First-principles data

Crystal, Space group, Functional, Bulk modulus [GPa]
Ta6NiPt, "Pm-3, no. 200", PET-OMat-S (machine-learned potential), 202
MnCo2PdNi4, "P-4m2, no. 115", SevenNet-l3i5 (machine-learned potential), 194